First-principles data

Task: estimate the DFT-PBE result for a neutral H interstitial in ZnGa2S2Se2 (space group Cmm2) (28-atom cell, from the pure elements) (remark: doubtful: it includes the strain energy of another functional's geometry).
Answer: ΔE<sub>f</sub> 1.91 eV